{"formula": "amorphous InGaZnO4 of low density (4.75 g/cm³)", "case": "O atom (bonded to 2 In and 1 Zn at 1.89 to 2.09 Å), defect-free, quenched sample 3", "xc": "r2SCAN with semicore states", "remark": "such values missed their lab check; a learned potential made the glass", "nuclear quadrupole coupling constant C_Q of ¹⁷O [MHz]": 5.24}